[rev-vdW-DF2] the reaction SiHI* → SiH* + I* on Si-terminated C54-TiSi2(111): stretched Si-I bond length in the TS geometry (bond breaking) = 3.38 Å, ν‡ (magnitude of the imaginary frequency, fixed slab) = 49 cm⁻¹, net adsorbate charge at the transition state from Bader analysis = -0.49 e, zero-point energy correction to the forward activation energy = -0.03 eV
[rev-vdW-DF2] the reaction SiIOH* → SiOH* + I* on Si-terminated tetragonal WSi2(112): stretched Si-I bond length in the TS geometry (bond breaking) = 2.69 Å, ν‡ (magnitude of the imaginary frequency, fixed slab) = 16 cm⁻¹, net adsorbate charge at the transition state from Bader analysis = -0.19 e, zero-point energy correction to the forward activation energy = -0.02 eV
[rev-vdW-DF2] SiH2I* → SiH2* + I* on Co/Si-terminated CoSi(100) (remark: the saddle has no imaginary mode on a rigid slab): stretched Si-I bond length in the TS geometry (bond breaking) = 3.29 Å, net adsorbate charge at the transition state from Bader analysis = -0.06 e, zero-point energy correction to the forward activation energy = -0.01 eV
[rev-vdW-DF2] the reaction SiI3CH3* → SiI2CH3* + I* on Si-terminated TaSi2(10-12): stretched Si-I bond length in the TS geometry (bond breaking) = 2.81 Å, ν‡ (magnitude of the imaginary frequency, fixed slab) = 64 cm⁻¹, net adsorbate charge at the transition state from Bader analysis = -0.22 e, zero-point energy correction to the forward activation energy = -0.02 eV